Formula & Symmetry & Theory & Mean atomic volume [Å3/atom] \\
\hline
Mg3CdO4 & Imm2 & MACE-MPA-0 (machine-learned potential) & 12 \\